Q: What does DFT-r2SCAN give for Ta4FeAs [P4/mcc]?
A: The V_zz at the Ta nucleus is -16.3 ×10²¹ V/m², the quadrupole asymmetry parameter for tantalum is 0.99, the magnitude of the Ta quadrupole coupling constant is 1249 MHz, the highest Ta NQR frequency is 239 MHz, the V_zz at the Fe nucleus is 1.92 ×10²¹ V/m² and the quadrupole asymmetry parameter for iron is 0.00.

Task: estimate the DFT-r2SCAN result for TlGeAsO6 [P312].
Answer: V_zz at the Tl nucleus -7.18 ×10²¹ V/m², quadrupole asymmetry parameter for thallium 0.00, V_zz at the Ge nucleus 2.26 ×10²¹ V/m², quadrupole asymmetry parameter for germanium 0.00, magnitude of the Ge quadrupole coupling constant 10.7 MHz and highest Ge NQR frequency 1.78 MHz

Q: What does r2SCAN+U give for Ag3CuF7 [Cc]?
A: The V_zz at the Cu nucleus is -20.3 ×10²¹ V/m², the quadrupole asymmetry parameter for copper is 0.14, the magnitude of the Cu quadrupole coupling constant is 108 MHz and the highest Cu NQR frequency is 54.2 MHz.

Q: What does r2SCAN+rVV10 give for Y4SnTe3 [I4/mmm]?
A: The V_zz at the Sn nucleus is -4.23 ×10²¹ V/m² and the quadrupole asymmetry parameter for tin is 0.00.

Task: estimate the DFT-r2SCAN result for HfFeB4 [Pbam].
Answer: V_zz at the Hf nucleus -5.19 ×10²¹ V/m², quadrupole asymmetry parameter for hafnium 0.32, magnitude of the Hf quadrupole coupling constant 423 MHz, highest Hf NQR frequency 89.6 MHz, V_zz at the Fe nucleus 0.31 ×10²¹ V/m² and quadrupole asymmetry parameter for iron 0.89

Q: What does r2SCAN+rVV10 give for Tl2CaCeSe4 [P2/m]?
A: The V_zz at the Ca nucleus is 0.75 ×10²¹ V/m², the quadrupole asymmetry parameter for calcium is 0.13, the magnitude of the Ca quadrupole coupling constant is 0.735 MHz and the highest Ca NQR frequency is 0.157 MHz.

Task: estimate the DFT-r2SCAN result for CuHf2F11 [C2/c].
Answer: V_zz at the Cu nucleus -1.27 ×10²¹ V/m², quadrupole asymmetry parameter for copper 0.94, magnitude of the Cu quadrupole coupling constant 6.74 MHz, highest Cu NQR frequency 3.84 MHz, V_zz at the Hf nucleus -17.3 ×10²¹ V/m² and quadrupole asymmetry parameter for hafnium 0.24

Task: estimate the DFT-r2SCAN result for MnNiPdAl [I-4m2].
Answer: V_zz at the Mn nucleus -0.25 ×10²¹ V/m², quadrupole asymmetry parameter for manganese 0.00, magnitude of the Mn quadrupole coupling constant 2.00 MHz, highest Mn NQR frequency 0.600 MHz, V_zz at the Ni nucleus -1.46 ×10²¹ V/m² and quadrupole asymmetry parameter for nickel 0.00

Q: What does DFT-r2SCAN give for Ti2TlC [P63/mmc]?
A: The V_zz at the Ti nucleus is 2.76 ×10²¹ V/m², the quadrupole asymmetry parameter for titanium is 0.00, the magnitude of the Ti quadrupole coupling constant is 16.5 MHz, the highest Ti NQR frequency is 3.53 MHz, the V_zz at the Tl nucleus is -60.2 ×10²¹ V/m² and the quadrupole asymmetry parameter for thallium is 0.00.

Q: What does DFT-r2SCAN give for La2YInO6 [P21/c]?
A: The V_zz at the La nucleus is -14.8 ×10²¹ V/m², the quadrupole asymmetry parameter for lanthanum is 0.51, the magnitude of the La quadrupole coupling constant is 73.7 MHz, the highest La NQR frequency is 15.3 MHz, the V_zz at the Y nucleus is 2.89 ×10²¹ V/m² and the quadrupole asymmetry parameter for yttrium is 0.54.

Q: What does DFT-r2SCAN give for Pd6PtZn2 [P42/mnm]?
A: The V_zz at the Zn nucleus is -0.30 ×10²¹ V/m², the quadrupole asymmetry parameter for zinc is 0.71, the magnitude of the Zn quadrupole coupling constant is 0.873 MHz and the highest Zn NQR frequency is 0.242 MHz.

Q: What does DFT-r2SCAN give for Sr2Bi2Ti2OF2 [I4/mmm]?
A: The V_zz at the Sr nucleus is 1.12 ×10²¹ V/m², the quadrupole asymmetry parameter for strontium is 0.07, the magnitude of the Sr quadrupole coupling constant is 8.29 MHz, the highest Sr NQR frequency is 1.38 MHz, the V_zz at the Bi nucleus is -15.6 ×10²¹ V/m² and the quadrupole asymmetry parameter for bismuth is 0.59.